- Mn2AlB2 MAB phase, +2.4% equibiaxial strain in (100), other strain components zero: optPBE-vdW net magnetic moment μ 0.2 Bohr magnetons per atom
- Pb2NiF6 [P-3m1]: DFT (PBEsol) net magnetic moment μ 0.2 Bohr magnetons per atom
- ZrIrCo4 [F-43m], +1.5% uniaxial strain parallel to [001]: r2SCAN meta-GGA net magnetic moment μ 1.2 Bohr magnetons per atom
- Na3CrO4 [I-42m]: HSE06 hybrid DFT net magnetic moment μ 0.1 Bohr magnetons per atom